DFT results

formula & space group & system & method & remark & smallest-magnitude principal value of the ¹⁴N hyperfine tensor [MHz] & intermediate-magnitude principal value of the ¹⁴N hyperfine tensor [MHz] & largest-magnitude principal value of the ¹⁴N hyperfine tensor [MHz] & part of the ¹⁴N hyperfine constant a$_{iso}$ due to core-electron spin polarization [MHz] \\
\hline
β-N$_{4}$Si$_{3}$ & #176 & substitutional arsenic on the silicon site (AsSi), charge 0, spin 1/2, about Cs symmetry, nucleus: N with 2 Si at 1.68 to 1.71 Å and 1 As at 1.93 Å, 1.93 Å from the atom with the most spin, mean of 2 alike & hybrid DFT (HSE06) & this charge is never the stable one & 80.9 & 81.0 & 114 & -9.49 \\
wurtzite AlN & #186 & aluminum self-interstitial ($\mathrm{Al_{i}}$), charge 0, spin 1/2, about Cs symmetry, nucleus: N with 5 Al at 1.85 to 2.11 Å, 3.26 Å from the atom with the most spin & hybrid DFT (HSE06) & - & 26.8 & 26.9 & 35.2 & -2.06 \\
wurtzite GaN & - & vacancy–tin defect pair (VGa–SnGa), charge -1, spin 1/2, about C1 symmetry, nucleus: N with 4 Ga at 1.94 to 1.96 Å, 2.97 Å from the atom with the most spin, the higher in isotropic coupling's size of 2 such & hybrid DFT (HSE06) & - & 3.05 & 3.05 & 9.26 & -1.94 \\
cubic BN & - & vacant nitrogen site (VN), charge 0, spin 1/2, about D2d symmetry, nucleus: N with 4 B at 1.53 to 1.56 Å, 1.53 Å from the atom with the most spin, mean of 8 alike & hybrid DFT (HSE06) & - & 5.30 & 5.35 & 8.13 & -0.47 \\
sinoite (N$_{2}$OSi$_{2}$) & - & vacant oxygen site (VO), charge -1, spin 1/2, about C1 symmetry, nucleus: N with 3 Si at 1.71 to 1.83 Å, 3.52 Å from the atom with the most spin & hybrid DFT (HSE06) & - & 29.9 & 30.1 & 34.1 & -0.72 \\